DFT results

carbon in R-3; non-SCC DFTB (tight binding); calculated energy band gap: 6.50 eV; vs observed: C (diamond, Fd-3m): band gap 5.6 eV (0 K)